First-principles data

DFT (r2SCAN) gives a GaZnNi4Hf2(11-20) slab (space group P-3m1) (thickness t = 10.1 Å) a work function of 4.46 eV.